Calculated properties

Formula, Space group, Case, Theory, Net spin on all the Hf atoms [electrons], Net spin on all the O atoms [electrons], Net spin on all the Sc atoms [electrons], Net spin on all the W atoms [electrons]
monoclinic HfO2, P21/c, "Sc on Hf's site next to W on Hf's site, charge -1, spin 1, about C1 symmetry", r2SCAN on HSE06 geometries, 0.08, 0.45, 0.00, 1.47